Computed values

## CdZnSeTe (space group I212121), at 8 GPa
DFT-HSE06 results
remark: without LO-TO splitting
top zone-centre optical mode: 248 cm-1

## hexagonal Gd-In compound Gd<sub>2</sub>In (space group P6<sub>3</sub>/mmc)
DFT (LDA) results
average DOS within approximately ±0.4 eV of the Fermi level: 2.800 states/eV per atom
spin polarization near the Fermi level: -53.62 %
maximum spin magnetic moment on a single atom: 7.125 Bohr magnetons

## tetragonal Hf-Rh-Zn compound Hf<sub>2</sub>RhZn (space group P4/mmm)
DFT-PBEsol results
heat of formation: -0.52 eV atom⁻¹

## monoclinic Li<sub>2</sub>Al<sub>2</sub>Se<sub>3</sub>Te (space group C2)
DFT-r2SCAN results
direction-averaged optical dielectric constant: 4.865
isotropically averaged refractive index n(λ → ∞): 2.206

## Ca2PdO4 (space group Cmmm)
PBEsol+DMFT results
calculated band gap: 2.05 eV

## orthorhombic Hf-Zr compound Hf<sub>3</sub>Zr (space group Pmm2)
SOGGA results
heat of formation: 0.00 eV atom⁻¹

## Ti2Cd (space group P63/mmc)
optB86b-vdW+SOC results
magnetic moment per atom: 0.58 μB/atom

## tetragonal Au-Ni-In compound AuNi<sub>2</sub>In (space group I-4m2)
RPA@r²SCAN results
heat of formation: -0.07 eV atom⁻¹

## cubic tantalum iridium silicide (TaIrSi) (space group F-43m)
PET-MAD-S 1.6 (machine-learned potential) results
isotropic shear modulus μ (Hill approximation): 90.67 GPa
VRH-averaged elastic modulus E: 237.5 GPa
elastic constant C<sub>11</sub>: 297.2 GPa
elastic constant C<sub>12</sub>: 163.9 GPa
elastic constant C<sub>44</sub>: 111.4 GPa
Hill-averaged Poisson ratio: 0.310

## trigonal GaAlAsSb (space group P3m1), -3.6% biaxial strain parallel to (0001)
DFT-HSE06 results
calculated direct band gap: 1.065 eV

## monoclinic Zn<sub>2</sub>SnTeSe<sub>3</sub> (space group Cm)
PET-MAD-S 1.6 (machine-learned potential) results
polycrystalline transverse sound velocity: 2.069 km s⁻¹
θ<sub>D</sub> from the mean sound velocity: 227.4 K

## monoclinic Ge<sub>4</sub>S<sub>7</sub>Te (space group Pm)
PET-MAD-S 1.6 (machine-learned potential) results
remark: doubtful: it includes the strain energy of another functional's geometry
heat of formation: -0.23 eV atom⁻¹

## rhombohedral Pb<sub>2</sub>Sn<sub>2</sub>SeTe<sub>3</sub> (space group R3m), +1% biaxial strain parallel to (0001)
MACE-MPA-0 (machine-learned potential) results
minimum optical phonon frequency ω<sub>min</sub> at the Γ point (imaginary modes negative): 13.85 cm-1

## tetragonal zinc tin selenide (Zn<sub>2</sub>SnSe<sub>4</sub>) (space group I-4), at 6 gigapascals
DFT-PBEsol results
remark: without LO-TO splitting
top zone-centre optical mode: 263 cm-1

## trigonal titanium nitride (Ti<sub>6</sub>N) (space group P-31m), +1.5% biaxial strain parallel to (0001)
DFT-HSE06 results
minimum optical phonon frequency ω<sub>min</sub> at the Γ point (imaginary modes negative): 179.1 cm-1

## orthorhombic Ni-Au-Cu-Sn compound NiAu<sub>2</sub>CuSn<sub>2</sub> (space group Immm), +1.5% axial strain in the [001] direction
DFT-HSE06 results
cell volume per atom: 17.7 Å^3/atom

## monoclinic In<sub>3</sub>Al<sub>2</sub>Ga<sub>2</sub>SbAs<sub>6</sub> (space group Cm)
N12 results
cell volume per atom: 25.5 Å^3/atom

## hexagonal potassium silver telluride (KAgTe) (space group P6<sub>3</sub>/mmc)
DFT-HSE06 results
calculated band gap: 1.42 eV

## hexagonal Sr<sub>2</sub>Ge<sub>3</sub>Al (space group P-6m2)
r²SCAN+SOC results
cell volume per atom: 25.5 Å^3/atom

## Cs2HgGeS4 (space group C2)
DFT-r2SCAN results
calculated direct band gap: 2.544 eV

## tetragonal Ti-Ga compound Ti<sub>2</sub>Ga (space group I4/mmm)
DFT-PBEsol results
in-plane ρ<sub>0</sub> × λ (⊥ c): 10.34 10⁻¹⁶ Ω m²
c-axis resistivity scaling figure of merit (ρ<sub>0λ</sub>): 39.65 10⁻¹⁶ Ω m²

## Sr3TiAl2O9 (space group P-3m1), +1% biaxial strain in the (0001) plane
DFT-r2SCAN results
remark: without LO-TO splitting
top zone-centre optical mode: 742 cm-1

## AgZnNO4 (space group I-4)
DFT-HSE06 results
cell volume per atom: 12.7 Å^3/atom

## Ag2In2SeS3 (space group C2), +1% biaxial strain in the (001) plane
HSE12 results
minimum optical phonon frequency ω<sub>min</sub> at the Γ point (imaginary modes negative): 37.55 cm-1

## cubic Hf-Au-Sn compound HfAuSn (space group F-43m)
DFT-HSE06 results
heat of formation: -0.27 eV atom⁻¹

## cubic iridium silicide (Ir<sub>2</sub>Si) (space group Fm-3m)
DFT-r2SCAN results
minimum optical phonon frequency ω<sub>min</sub> at the Γ point (imaginary modes negative): 160.1 cm-1

## trigonal vanadium tantalum phosphide (VTaP<sub>2</sub>) (space group P-3m1), using the VWP<sub>2</sub> cell parameters
WC results
average DOS within approximately ±0.2 eV of the Fermi level: 0.496 states/eV per atom

## orthorhombic Nb-W compound Nb<sub>3</sub>W<sub>5</sub> (space group Pmm2)
r²SCAN+SOC results
average DOS within approximately ±0.2 eV of the Fermi level: 0.771 states/eV per atom

## monoclinic CaPb<sub>4</sub>Se<sub>3</sub>S<sub>2</sub> (space group Cm)
PET-OMat-S (machine-learned potential) results
polycrystalline transverse sound velocity: 1.940 km s⁻¹
θ<sub>D</sub> from the mean sound velocity: 211.2 K

## CoC2N2S2 (space group C2/m)
rVV10 results
magnetic moment per atom: 0.14 μB/atom

## Ga5P4Sb (space group Imm2)
DFT-r2SCAN results
cell volume per atom: 21.7 Å^3/atom

## cubic barium zirconium manganese oxide (Ba<sub>2</sub>ZrMnO<sub>6</sub>) (space group Fm-3m)
DFT-r2SCAN results
remark: not the ground state
cell volume per atom: 13.2 Å^3/atom